{"formula": "isolated neutral N–Sr diatomic system", "case": "lowest state found, E_int/Vnn, with Vnn the nuclear repulsion energy", "xc": "scalar-relativistic r2SCAN", "remark": "not checked against measurements", "screening function (0.45 Å apart)": 0.0917, "screening function (0.5 Å apart)": 0.0758, "screening function (0.6 Å apart)": 0.0532, "screening function (0.7 Å apart)": 0.0372, "screening function (0.8 Å apart)": 0.0252, "screening function (0.9 Å apart)": 0.0167}
{"formula": "Chevrel-phase LaMo6S8", "case": "r²SCAN geometry", "xc": "HSE06 + Boltzmann transport with a constant mean free path", "remark": "the same calculation in r2SCAN missed its lab check; so anisotropic that a polycrystal's value can lie far from the mean", "ordinary weak-field Hall coefficient at 295 K (negative if electron-like) (field along a) [×10⁻¹⁰ m³/C]": 10.3, "ordinary weak-field Hall coefficient at 295 K (negative if electron-like) (field along c) [×10⁻¹⁰ m³/C]": 26.7, "ordinary weak-field Hall coefficient at 295 K (negative if electron-like) (averaged over directions) [×10⁻¹⁰ m³/C]": 15.8}
{"formula": "amorphous In-Ga-Zn-O (In:Ga:Zn = 2:1:1)", "case": "O atom (bonded to 2 In and 1 Ga; 3.40 Å from the defect) at an O vacancy (charge 0; the missing O was bonded to 2 In, 1 Ga and 1 Zn; nearest metals Zn at 1.4 Å, In at 2.3 Å, In at 2.4 Å, Ga at 2.4 Å and Zn at 3.5 Å)", "xc": "LAK on r2SCAN geometries", "remark": "such values missed their lab check; a learned potential made the glass; it may ionize in a larger cell", "quadrupole coupling C_Q of ¹⁷O [MHz]": 3.26}
{"formula": "isolated neutral Sc–Zr diatomic system", "case": "Zr → Sc (at rest), vs. E_lab, classical scattering on the repulsive part of V(r), lowest state found", "xc": "scalar-relativistic r2SCAN", "remark": "not checked against measurements", "nuclear stopping cross section (at 303 eV) [eV Å²]": 537, "nuclear stopping cross section (at 909 eV) [eV Å²]": 994, "nuclear stopping cross section (at 3029 eV) [eV Å²]": 1740, "nuclear stopping cross section (at 9088 eV) [eV Å²]": 2550}
{"formula": "low-cristobalite SiO2(101) surface with 4.9 F per 100 Å²", "case": "etch step (*O)2SiF2 + ClF3(g) → (*O)SiF3 + *OClF2 (ClF3 breaking the Si-O back bond; once the site has reacted with 1 HF), supercell cross-section 1.63 nm²", "xc": "HSE06-D3(BJ)//r2SCAN+rVV10 with a CCSD(T) cluster correction", "remark": "r2SCAN+rVV10 missed its lab check on barriers; a lower path may exist", "activation barrier (from the adsorbed state) [eV]": 0.93, "transition-state energy (relative to the separated reactants) [eV]": 0.65, "overall barrier (largest rise from any state to a later one) [eV]": 1.07}
{"formula": "vapor-phase ligand metathesis of TiBr4 with SiH2Cl2 giving TiBr3Cl and SiH2BrCl", "xc": "ωB97X-D3(BJ)", "activation entropy at 298 K and 1 bar (from separated reactants, singlet path) [J/(mol K)]": -164.6, "zero-point contribution to the activation enthalpy (from separated reactants, singlet path) [kJ/mol]": 2.6}
{"formula": "bare (100)-oriented silicon surface with asymmetric dimers in a primitive (2×2) pattern", "case": "surface Si atom (bonded to 3 Si, and to Si of the adsorbate; 0.4 Å below the adsorbate-free surface's top heavy atom) beside reacted SiH2I2 (split into H2ISi (on Si) and I (on Si)), adsorbed at a surface density of 0.85 × 10¹⁴ per cm²", "xc": "r2SCAN on r2SCAN+rVV10 geometries", "remark": "other products may be lower", "Bader charge of Si (ground state) [e]": 0.10, "Bader charge of Si (with the core hole, counting its charge) [e]": -1.44}
{"formula": "Al2NiSc", "sg": "Cmcm", "case": "r2SCAN-optimized geometry with lattice parameters a < c < b", "xc": "r2SCAN + Boltzmann transport with a constant relaxation time", "remark": "this method missed its lab check on Hall coefficients for a constant mean free path; a component's sign depends on the scattering that is assumed; so anisotropic that a polycrystal's value can lie far from the mean", "ordinary weak-field Hall coefficient at 295 K (negative if electron-like) (field along a) [×10⁻¹⁰ m³/C]": -0.098, "ordinary weak-field Hall coefficient at 295 K (negative if electron-like) (field along b) [×10⁻¹⁰ m³/C]": 1.77, "ordinary weak-field Hall coefficient at 295 K (negative if electron-like) (field along c) [×10⁻¹⁰ m³/C]": 2.46, "ordinary weak-field Hall coefficient at 295 K (negative if electron-like) (averaged over directions) [×10⁻¹⁰ m³/C]": 1.38}
{"formula": "H-free amorphous silicon oxycarbide with 9 at.% C (Si42C10O64 model)", "case": "one CO molecule, most stable location in one simulation box, center-to-nearest-atom distance in undisturbed glass: 3.07 Å, shortest contact: C···O 2.94 Å", "xc": "r2SCAN+rVV10", "remark": "not checked against measurements; the glass is a bond-switching model; for the intact gas, which may also react with the glass", "solution energy (from the free gas, negative if bound) [eV]": -0.33, "zero-point correction to the solution energy [eV]": 0.03}
{"formula": "amorphous In-Ga-Zn-O (In:Ga:Zn = 1:1:4)", "case": "O atom (bonded to 1 In and 3 Zn at 2.00 to 2.11 Å), defect-free, melt-quenched sample 1", "xc": "DFT (r2SCAN)", "remark": "such values missed their lab check; a learned potential made the glass", "quadrupole coupling C_Q of ¹⁷O [MHz]": 3.25, "field-gradient asymmetry η": 0.62}
{"formula": "3-layer stack of GaS in AbbA BccB AbbA stacking", "case": "sites labeled bottom to top, uppercase for anions and lowercase for cations", "xc": "rev-vdW-DF2", "remark": "not checked against measurements", "lattice constant (fixed at the lone layer's) [Å]": 3.600, "interlayer binding energy (per interface) [meV/Å²]": 15.86, "electrostatic potential step (vacuum above minus below) [mV]": 0.0, "out-of-plane 2D polarization (positive upward) [pC/m]": 0.000}
{"formula": "SiHCl3* → SiHCl2* + Cl* step on the Si-terminated PtSi(011) slab (axes b < a < c)", "xc": "harmonic transition-state theory on optB88-vdW//rev-vdW-DF2", "remark": "the same calculation in rev-vdW-DF2 missed its lab check on barriers; the saddle is mainly another motion than the bond's breaking", "log10 of the forward rate constant in s⁻¹ (200 °C)": 7.1, "log10 of the forward rate constant in s⁻¹ (300 °C)": 8.1, "log10 of the forward rate constant in s⁻¹ (400 °C)": 8.7, "log10 of the backward rate constant in s⁻¹ (300 °C, per site at unit coverages)": -3.3, "log10 of the reaction probability per collision from the gas (300 °C)": -4.0}
{"formula": "amorphous HfO2 with 6.7 OH per nm²", "case": "reaction O-H* + HfCp(NMe2)3 → O-Hf(C5H5)(NMe2)2* + HNMe2 (HfCp(NMe2)3 = (cyclopentadienyl)tris(dimethylamido)hafnium) at a full inhibitor layer of bis(dimethylamino)dimethylsilane (bound by SiMe2(NMe2)2 + H* → SiC4H12N* + C2H7N; 1.7 per nm²), 1.19 nm² cell, gas at 10 Pa", "xc": "transition-state theory on ωB97M-V//r2SCAN+rVV10", "remark": "not checked against measurements; a product has no bond to the surface, and might desorb; a surface atom is drawn up, over an unknown barrier; one patch of a glass that a learned potential made; with estimated vibrations", "log10 of the net rate per site in s⁻¹, ignoring competing reactions (150 °C)": -16.8, "log10 of the net rate per site in s⁻¹, ignoring competing reactions (250 °C)": -14.9, "log10 of the net rate per site in s⁻¹, ignoring competing reactions (350 °C)": -13.7}
{"formula": "reduced-density amorphous InGaZnO4 (ρ = 4.75 g cm⁻³)", "case": "Ga atom (bonded to 4 O at 1.80 to 1.89 Å), defect-free, melt-quenched sample 3", "xc": "r2SCAN with semicore states", "remark": "such values missed their lab check; a learned potential made the glass", "quadrupole coupling C_Q of ⁷¹Ga [MHz]": 26.4}
{"formula": "CH2CC(a) → CHCC(a) + H(a) on the Ru(10-11) facet", "xc": "rev-vdW-DF2", "C-H distance in the transition state (breaking bond) [Å]": 1.56, "magnitude of the transition state's imaginary frequency (rigid slab) [cm-1]": 882, "net Bader charge on the adsorbate in the transition state [e]": -0.88, "zero-point correction to the forward barrier [eV]": -0.17}
{"formula": "Mg-Nb codoped zincblende GaN with 8.33% and 4.17% of the cations replaced, respectively", "case": "fully relaxed Ga42Mg4Nb2N48 supercell, one special quasi-random structure", "xc": "r2SCAN+rVV10", "volume per cation site [Å³]": 23.12}
{"formula": "the reaction CH2C(O)CHCCHC* → CCHCCHCO* + CH2* on Ir(111)", "xc": "harmonic transition-state theory on optB88-vdW//rev-vdW-DF2", "remark": "the same calculation in rev-vdW-DF2 missed its lab check on barriers", "log10 of the forward rate constant in s⁻¹ (200 °C)": 1.1, "log10 of the forward rate constant in s⁻¹ (300 °C)": 3.4, "log10 of the forward rate constant in s⁻¹ (400 °C)": 4.9, "log10 of the backward rate constant in s⁻¹ (300 °C, per site at unit coverages)": 3.4}
{"formula": "wurtzite Al0.67Sc0.33N alloyed with Gd at 2.08% of the cation sites", "case": "single-domain, fully relaxed Al31Sc16GdN48 supercell, one special quasi-random structure", "xc": "DFT (r2SCAN)", "remark": "not checked against measurements", "elastic constant C11 [GPa]": 303, "elastic constant C12 [GPa]": 145, "elastic constant C13 [GPa]": 131, "elastic constant C33 [GPa]": 209, "elastic constant C44 [GPa]": 100}
{"formula": "the gas-phase dissociative ionization e⁻ + GaMe2(NH2) → GaMe2 + NH2⁺ + 2 e⁻", "xc": "B2GP-PLYP-D3(BJ)//ωB97X-D3(BJ)", "remark": "not checked against measurements", "thermochemical threshold energy at 0 K [eV]": 15.07}
{"formula": "4H-SiC", "case": "complex of an As substitutional on Si and an O substitutional on C, 4H polytype, charge +2, spin 1/2, on the hexagonal site of C and the quasi-cubic site of Si, about Cs symmetry, nucleus: Si with 4 C at 1.86 to 1.89 Å, 2.97 Å from the atom with the most spin, mean of 2 alike", "xc": "hybrid DFT (HSE06)", "remark": "the isotropic part lacks core polarization", "isotropic ²⁹Si hyperfine coupling a [MHz]": -29.9, "axial ²⁹Si hyperfine coupling b (A∥ = a + 2b) [MHz]": -3.29}
{"formula": "bare Co(0001)", "case": "Mo atom (in Cl2MoO; bonded to O and 2 Cl, and to 2 Co of the surface) of reacted MoOCl4 (split into Cl2MoO (on Co) and 2 × Cl (on Co)), coverage 1.19 per nm²", "xc": "RPBE ΔSCF on r2SCAN+rVV10 geometries", "remark": "not checked against measurements; other products may be lower; about the mean of a spin-split line; less sure for a transition metal in a compound", "core-level Mo 3d5/2 binding-energy shift (relative to Mo bonded to O and 4 Cl in gaseous MoOCl4, after adding the adsorbate-free surface's work function) [eV]": -5.97}
{"formula": "amorphous Si3N4 with 4.3 NH2 and 4.3 NH per nm², carrying the product of Ru(dmbd)(CO)3 → Ru(dmbd)(CO)2* + CO", "case": "reaction Ru(dmbd)(CO)2* + H2 → Ru(dmbd)(CO)2(H2) (which leaves the surface), 1.16 nm² supercell, gas pressure 10 Pa", "xc": "transition-state theory on optB88-vdW//r2SCAN+rVV10", "remark": "not checked against measurements; its edge-sharing tetrahedra may be unusually reactive; one patch of a glass that a learned potential made; the slab has a lower form", "log10 of the net rate per site in s⁻¹, ignoring competing reactions (150 °C)": -7.2, "log10 of the net rate per site in s⁻¹, ignoring competing reactions (250 °C)": -4.9, "log10 of the net rate per site in s⁻¹, ignoring competing reactions (350 °C)": -3.3, "log10 of the net rate per site in s⁻¹, ignoring competing reactions (450 °C)": -2.1}
{"formula": "gas-phase reaction Rh(EtCp)(cod) → RhH(cod) + cyclo[C(CHCH3)CHCHCHCH]", "case": "cod: 1,5-cyclooctadiene", "xc": "transition-state theory on ωB97M-V//PBE0-D3(BJ) with Lindemann falloff", "remark": "this method missed its lab check on main-group rates", "log10 of the rate constant in s⁻¹ (300 °C, in 100 Pa of N2)": -18.9}
{"formula": "ilmenite NdInO3", "case": "sp. gr. R-3, zero applied stress", "xc": "r2SCAN+rVV10", "remark": "not checked against measurements; the ilmenite-type cell's phonons weren't tested", "shortest lattice constant [Å]": 5.762, "middle lattice constant [Å]": 5.762, "longest lattice constant [Å]": 15.112, "volume per formula unit [Å³]": 72.43, "largest displacement from an ideal site [Å]": 0.13}